formula  space group  system  theory  remark  substitution energy E_sub [eV]
SrCd2As2  P-3m1  In substituting for Cd, 1 in 12  AM05  doubtful: it includes the strain energy of another functional's geometry  0.48